Simulation summary

According to GFN1-xTB (tight binding), Ga5N4P (space group Imm2) has a min. optical phonon freq. at Γ (imag. as negative) of 73.93 cm-1.
At the r2SCAN level, MgSc2SnO6 (space group R3) shows a min. optical phonon freq. at Γ (imag. as negative) of 192.7 cm-1, an average high-frequency dielectric constant of 3.987, a polarization-averaged long-wavelength refractive index of 1.997 and a n_e − n_o of -0.054.
At the PBEsol level, HfPtPdCu (space group I-4m2) (+1.6% biaxial strain in the (001) plane) shows a min. optical phonon freq. at Γ (imag. as negative) of 124.3 cm-1.
At the r2SCAN level, PdNi2Al (space group P4/mmm) (-1% uniaxial strain along [001]) shows a min. optical phonon freq. at Γ (imag. as negative) of 155.8 cm-1.
At the PBEsol level, Zn2SSe (space group P-4m2) (remark: doubtful: the pseudopotential, basis or grid may have caused an error) shows a min. optical phonon freq. at Γ (imag. as negative) of 51.21 cm-1.
According to BEEF-vdW, TaMn4Ru (space group F-43m) has a min. optical phonon freq. at Γ (imag. as negative) of 110.7 cm-1.
At the r2SCAN level, Nb2MoCo (space group P4/mmm) (+2.4% uniaxial strain along [001]) shows a min. optical phonon freq. at Γ (imag. as negative) of 110.5 cm-1.
At the MEAM (force field) level, PtNi4 (space group I4/m) (-4.5% uniaxial strain along [110], other dimensions held) shows a min. optical phonon freq. at Γ (imag. as negative) of 175.8 cm-1.
At the PET-OMat-S (machine-learned potential) level, Cr3WSb8 (space group P422) (-2.4% biaxial strain in the (110) plane) shows a min. optical phonon freq. at Γ (imag. as negative) of 62.19 cm-1.
At the PBEsol level, Ti2V2CN3 (space group Cmmm) shows a min. optical phonon freq. at Γ (imag. as negative) of 106.9 cm-1, an electron-phonon interaction constant lambda of 0.747 and an electronic mean free path at T = 300 K of 2.787 nm.
According to r2SCAN, NaAg2GaCl6 (space group R3) (on the lattice of NaAg2InCl6) has a min. optical phonon freq. at Γ (imag. as negative) of 33.01 cm-1.
At the r2SCAN level, Mg3ZnTe4 (space group P-43m) shows a min. optical phonon freq. at Γ (imag. as negative) of 57.90 cm-1, an average high-frequency dielectric constant of 5.566, a polarization-averaged long-wavelength refractive index of 2.359 and a n_e − n_o of 0.000.